{"formula": "B4AlSb3As2", "sg": "Imm2", "xc": "PET-MAD-S 1.6 (machine-learned potential)", "bulk modulus [GPa]": 95}